Computed values

(10-11)-oriented Ir2Pb3Te3 surface (R-3, #148) by r2SCAN+rVV10 → surface energy 0.88 J/m²
(131)-oriented In6Rh3Te surface (Fmm2, #42) by r2SCAN → surface energy 0.95 J/m²
(0001)-oriented CuYTe2 surface (P-3m1, #164) by r2SCAN+rVV10 → surface energy 0.14 J/m²
(123)-oriented Al4ZnNb10 surface (I4/m, #87) by r2SCAN → surface energy 1.89 J/m²
Ta2NbO3 (P4/mmm), (210) surface by r2SCAN → surface energy 2.23 J/m²
(210)-oriented MgSc3N surface (Pm-3m, #221) by r2SCAN+rVV10 → surface energy 1.78 J/m²
(001)-oriented Nb4KO4N surface (P4/mmm, #123) by r2SCAN → surface energy 0.60 J/m²
(03-32)-oriented WTl2O6 surface (P321, #150) by r2SCAN (remark: may be polar) → surface energy 0.81 J/m²